Calculated properties

AgOScSe (space group P4/nmm); PBEsol (remark: without LO-TO splitting); top optical phonon: 518 cm-1